Simulation summary

TaPt3Al2 [P4/mmm] by r2SCAN -> field gradient Vzz (Ta) 5.93 ×10²¹ V/m², quadrupole coupling size (Ta) 455 MHz, highest NQR line (Ta) 97.4 MHz
intermetallic Mg2Pd6Au [P4_2/mnm] by r2SCAN -> field gradient Vzz (Au) -12.0 ×10²¹ V/m², field gradient's asymmetry (Au) 0.12